| compound | space group | case | theory | remark | result |
|---|---|---|---|---|---|
| Fe4 Rh3 | #139 | - | r²SCAN+SOC | - | MCA constant -0.50 MJ/m³; magnetic anisotropy energy (MAE) -0.071 meV per magnetic atom |
| Co2 Cr1 Pt1 | #123 | - | r²SCAN+SOC | - | m_orb(Co) for M ∥ a 0.070 μB |
| Nb2Ni9Au | P4/mmm | - | r2SCAN meta-GGA | - | principal component of the electric field gradient at the gold site -1.53 ×10²¹ V/m²; η of the EFG at Au 0.00 |
| BaCaGa4O8 | Imm2 | Co on Ga's site, in the growth that favours it most | r²SCAN with HSE06 band edges | further charges may be stable | defect formation energy ΔH_D,q (q = +2, E_F = E_V) -1.52 eV; defect formation energy ΔH_D,q (q = +1, E_F = E_V) -1.28 eV; defect formation energy ΔH_D,q (q = -1, E_F = E_V) 4.15 eV; defect formation energy ΔH_D,q (q = -2, E_F = E_V) 10.00 eV |
| ordered Hf0.5Ti0.5O2 | #88 | Dy(Hf), growth conditions most conducive to defect formation | r²SCAN with HSE06 band edges | - | formation energy with the Fermi level at midgap -0.14 eV |
| Al1 Au1 Ca1 In1 | #12 | - | r2SCAN meta-GGA | - | Au quadrupolar coupling constant C_Q (absolute value) 98.5 MHz; position of the highest-frequency peak in the gold NQR spectrum 54.1 MHz |
| Au1 Cu1 Ga2 | #44 | gold-197 Mössbauer spectra | r2SCAN meta-GGA | - | Au Mössbauer ΔE_Q -1.04 mm/s; principal component of the electric field gradient at the gold site -9.29 ×10²¹ V/m²; η of the EFG at Au 0.58 |
| Rh2Se3 | Pbcn | electrons | r²SCAN+SOC | The undoped crystal's own electrons and holes change the coefficient by 10 μV/K or more up to 10²⁰ per cm³ at 300 K, up to 10²¹ at 600 K and up to 10²¹ at 900 K, and the second set's often at heavier doping and lower temperature too. Those values hang on the overlap, and on giving electrons and holes the same relaxation time. r2SCAN can close a real gap | 900 K Seebeck coefficient when doped to 1e+18 carriers per cubic centimeter -6 uV/K; 900 K Seebeck coefficient when doped to 1e+19 carriers per cubic centimeter -7 uV/K |